Crystal; Symmetry; System; Functional; Result
Pt2PdCo3; P3m1; -; SevenNet-l3i5 (machine-learned potential); lowest optical phonon at the zone centre (negative if imaginary) 28.12 cm⁻¹
tetragonal B7N4P3; No. 119; uniaxial strain ε = +1% along [100]; PET-MAD-S 1.6 (machine-learned potential); volume 8.2 Å³/atom
orthorhombic KAg3ZrSe2S2; No. 35; (001) plane strained biaxially by +1%; rev-vdW-DF2; calculated band gap 1.02 eV
trigonal SnGe2STe2; No. 164; -; DFT-HSE06; density of states within about 0.2 eV of the Fermi level 0.010 states/eV per atom
orthorhombic carbon disulfide; No. 64; -; TASK; hole mass (harmonic mean over directions) 2.034 m_e
triclinic CuGaCl3Br; No. 1; -; DFT-r2SCAN; volume 26.3 Å³/atom
trigonal Sn3Cl2Br4; No. 164; -; HSE12s; "onset of strong absorption (10 per μm) 3.780 eV; reflectance at 589 nm 16.61 %; refractive index at 589 nm 2.376; extinction coefficient at 589 nm 0.000; refractive index at 193 nm 1.846; extinction coefficient at 193 nm 1.879"
Al3B5N5Sb3; P3m1; -; DFT-r2SCAN; density of states within about 0.4 eV of the Fermi level 0.331 states/eV per atom